First-principles data

| Compound | Symmetry | Case | Theory | Surface energy [J/m2] | lab value |
|---|---|---|---|---|---|
| KBe4As3 | P4/mmm | (102) surface | r2SCAN | 0.42 | - |
| cubic titanium carbide(100) | - | - | r2SCAN | 1.78 | TiC (Fm-3m): mean surface energy = 1.19 J/m² (polycrystal) |
| LiNi₂P₂(103) | I4/mmm | no spin | r2SCAN | 0.96 | - |
| TiTaRe₂(211) | P4/mmm | - | r2SCAN | 3.53 | - |